r2SCAN+rVV10 run on YScO3 (yttrium scandate) (space group #62) finished: crystal density = 4.97 g/cc, ΔE vs. competing phases = 3 meV/atom, cohesive energy per atom = 7.32 eV per atom [experiment: density = 4.931 g/cm³ (perovskite, from unit-cell volume)]
r²SCAN run on AgBiW2O8 (silver bismuth tungstate) (space group #12) finished: r2SCAN electronic dielectric constant = 5.15
r2SCAN+rVV10 run on Nb2Pd3Se8 (space group #55) finished: bulk modulus B = 35 GPa
r²SCAN run on (11-1) Ca2(O2)F2 surface (space group #12) finished: surface energy σ = 0.55 J m-2